According to r2SCAN meta-GGA, TiRhGe (Ima2) has an electronic density of states at the Fermi level N(EF) of 0.66 per eV per atom. At the r2SCAN meta-GGA level, Pt4Sn (I4/m, No. 87) shows an electronic density of states at the Fermi level N(EF) of 0.63 per eV per atom. At the r2SCAN meta-GGA level, Al8Mn4Sm (I4/mmm, No. 139) shows an electronic density of states at the Fermi level N(EF) of 0.31 per eV per atom. At the r²SCAN+rVV10 level, Ta2Sb5S12 (C2/m) shows an electronic density of states at the Fermi level N(EF) of 0.18 per eV per atom.